## orthorhombic thulium palladium germanide (Tm3Pd4Ge4) (space group Immm, orthorhombic)
r2SCAN meta-GGA results
E_form: -0.9 eV/atom

## RbBiF4 (space group P4/mmm)
r2SCAN meta-GGA results
E_form: -2.7 eV/atom

## defect chalcopyrite ZnIn2Te4
r2SCAN meta-GGA results
E_form: -0.5 eV/atom

## 1T-HfSe2
r2SCAN+D4 results
E_form: -1.6 eV/atom

## orthorhombic sodium nickel oxide (NaNiO2) (space group Imma, orthorhombic)
r2SCAN+U results
E_form: -1.3 eV/atom

## tetragonal potassium lithium fluoride (KLiF2) (space group I41/amd, tetragonal)
HSE06 hybrid DFT results
E_form: -2.8 eV/atom

## orthorhombic La2CuSbS5 (space group Ima2, orthorhombic)
r2SCAN meta-GGA results
E_form: -1.5 eV/atom

## Cu3PSeS3 (space group Pmn21)
r2SCAN+rVV10 results
E_form: -0.3 eV/atom

## monoclinic LiMgBO3 (space group Cm, monoclinic)
r2SCAN meta-GGA results
E_form: -2.7 eV/atom

## G-phase Ti6Ni7Al16
r2SCAN meta-GGA results
E_form: -0.6 eV/atom

## monoclinic sodium palladium arsenide (Na2PdAs2) (space group P21/c, monoclinic)
r2SCAN meta-GGA results
E_form: -0.6 eV/atom

## TlSbS2 (space group C2/c)
HSE06+D3 results
E_form: -0.4 eV/atom

## tetragonal Cs-Na-Sn compound CsNaSn2 (space group I41/acd, tetragonal)
r2SCAN meta-GGA results
E_form: -0.3 eV/atom

## triclinic Ga2SiBr6 (space group P-1, triclinic)
r2SCAN+D4 results
E_form: -0.8 eV/atom

## orthorhombic HfOF2 (space group Pnma, orthorhombic)
r2SCANh results
E_form: -4.0 eV/atom

## rhombohedral Ni5Si2Te8 (space group R-3m, rhombohedral)
r2SCAN+rVV10 results
E_form: -0.3 eV/atom

## orthorhombic scandium beryllium silicide (ScBeSi3) (space group Cmmm, orthorhombic)
DFT (PBE) results
E_form: -0.2 eV/atom

## rhombohedral Ni-In-Ga compound Ni3In4Ga (space group R-3m, rhombohedral)
r2SCAN meta-GGA results
E_form: -0.2 eV/atom

## monoclinic sodium manganese ruthenium oxide (Na2MnRuO4) (space group P2/m, monoclinic)
HSE06 hybrid DFT results
E_form: -1.6 eV/atom

## La3Ni2Zn6 (space group Immm)
DFT (PBE) results
E_form: -0.3 eV/atom

## tetragonal rubidium magnesium fluoride (Rb3Mg2F7) (space group I4/mmm, tetragonal)
PBE0 results
E_form: -3.3 eV/atom

## Hg3Te2Cl2 (space group I213)
r2SCAN+D4 results
E_form: -0.6 eV/atom

## orthorhombic rubidium potassium barium arsenide (Rb2K2BaAs2) (space group Pnma, orthorhombic)
r2SCAN+rVV10 results
E_form: -0.7 eV/atom

## TlNbO3 (space group R-3)
r2SCAN meta-GGA results
E_form: -2.3 eV/atom